Calculated properties

LAK on r²SCAN geometries predicts that an O atom (bonded to 1 In and 2 Ga; 3.40 Å from the defect) at an O vacancy with one H 3.7 Å away (charge -1; as H on metal; the missing O was bonded to 1 Ga and 3 Zn; the metals nearest to the vacant site are Ga at 1.3 Å, Ga at 1.7 Å, Zn at 2.3 Å, Zn at 3.3 Å and Zn at 3.4 Å) in amorphous In-Ga-Zn oxide (In:Ga:Zn = 1:3:6) (remark: such values missed their lab check; a learned potential made the glass; metals trap two of the electrons, and in HSE06 such forms are almost never as stable as charge +1) has a C_Q (e²qQ/h) of ¹⁷O of 4.76 MHz.

HISS predicts that interstitial H near the pseudomorphic In0.5Ga0.5As/InP(001) interface (3.1 Å from interface 1 on the In0.5Ga0.5As side, binds 1 As when charged +1 and 1 Ga when charged -1) (remark: one site in one model; a metastable level in HSE06; its depth differs with its charge; the same calculation in HSE06 missed its lab check) has an energy of the 0/-1 transition level relative to the valence-band edge of In0.5Ga0.5As of 0.67 eV.

HISS gives a single Ge vacancy in the near-interface region of Al2O3 on (001)-oriented Ge (4-fold Ge-coordinated site in Ge, 4.7 Å away from interface 1, where the upper Ge(001) face meets Al2O3) (remark: one site in one model; not converged with the cell's size; the same calculation in HSE06 missed its lab check) a 0/-2 trap level above the germanium valence band edge of 0.12 eV and a -2/-3 trap level above the germanium valence band edge of 0.71 eV.

HSE06 on r²SCAN geometries predicts that a Ga atom (bonded to 4 O; 3.19 Å from the defect) at an O vacancy (charge +2; the missing O was bonded to 3 Ga; nearest metals Ga at 1.9 Å, Ga at 1.9 Å, Ga at 2.1 Å, Ga at 3.2 Å and Zn at 3.5 Å) in amorphous Ga-Zn oxide (Ga:Zn = 2:1) (remark: such values missed their lab check; a learned potential made the glass; includes a lasting rearrangement of the glass) has a ⁷¹Ga quadrupole coupling C_Q (eQV_zz/h) of 20.0 MHz.

rev-vdW-DF2 predicts that the reaction Hf(CH3O)(MeCp)2(CH3)(NH)* → Hf(CH3O)(MeCp)2(CH3)* + NH* on Hf/N-terminated HfN(100) has a Hf-N bond length in the transition state (breaking bond) of 3.54 Å, an abs(ν_imag) at the TS, rigid slab of 45 1/cm, a total net Bader charge of the adsorbed species in the TS geometry of -1.54 e and a ZPE difference between transition state and initial state of -0.04 eV.

rev-vdW-DF2 gives the reaction CHCCCHCHO* + O* → CHCCCHCO* + OH* on Rh(100) (remark: this method missed its lab check) an activation energy relative to the separately adsorbed reactants of 1.22 eV.

HISS gives O vacancy in the vicinity of the a-InGa3Zn2O8/a-Al2O3 interface (in the amorphous Al2O3, 2.0 Å away from interface 1) (remark: one site in one model; one charge is only metastable; the defect moves or rebonds away from this site; an unsure charge correction; a lower structure may be missing; the same calculation in HSE06 missed its lab check) a (+2/+1) charge transition level above the VBM of amorphous InGa3Zn2O8 of 5.97 eV and a (+2/0) charge transition level above the VBM of amorphous InGa3Zn2O8 of 4.47 eV.

r²SCAN with semicore states predicts that a Ga atom (bonded to 5 O at 1.87 to 2.07 Å) in amorphous gallium zinc oxide with an atomic Ga:Zn ratio of 5:1 (non-defective cell, melt-quench realization 5) (remark: such values missed their lab check; a learned potential made the glass) has a ⁷¹Ga quadrupole coupling C_Q (eQV_zz/h) of -12.2 MHz.

PBEsol at r²SCAN's lattice predicts that a N self-interstitial (N_i) in c-boron nitride (charge 0, D2 but nearly D2d symmetry, local vibrational mode: the 2nd highest of 2) (remark: may lie within the host's longitudinal optical band) has a harmonic frequency ω of 1364 1/cm.

r²SCAN + T-matrix and Boltzmann transport predicts that interstitial C (C_i) in bixbyite indium(III) oxide (defects of charge +4 at 1×10²⁰ cm⁻³, 300 K, single-mode relaxation time approximation, no scattering by free electrons or holes) (remark: this method missed its lab check on dopants that give free carriers; the defect's scattering is probably a little low) has a phonon frequency at 50% cumulative lattice thermal conductivity of 1.2 THz and a phonon mean free path ℓ at which the normalised accumulated κ is 50% of 160 nm.

RPBE gives one adsorbed Cl atom on the bare (100) surface of TaC (remark: the same calculation in r2SCAN+rVV10 missed its lab check on barriers) a lowest hopping diffusion barrier of 0.531 eV.

DFT (r2SCAN) predicts that a Zn atom (with a share of the trapped electrons; neighbours O at 1.89, 2.04 and 2.07 Å; nearest metal In at 2.56 Å; 2.62 Å from the defect) at interstitial H (charge -1; as a hydroxyl; nearest metals Zn at 2.6 Å, Zn at 2.7 Å, In at 2.7 Å, Ga at 3.0 Å and Zn at 3.2 Å) in amorphous In-Ga-Zn oxide (In:Ga:Zn = 2:1:2) (remark: not checked against measurements; a learned potential made the glass; it may ionize in a larger cell; metals trap two of the electrons, and in HSE06 such forms are almost never as stable as charge +1; includes a lasting rearrangement of the glass; without the cell's charged background, about 0.2 eV higher per unit of positive charge; with the core hole its sign may differ) has an initial-state contribution to the Zn 1s binding energy shift from the average over Zn atoms in the defect-free film of 0.83 eV and a defect-induced initial-state shift in the Zn 1s binding energy of the same atom of 0.81 eV.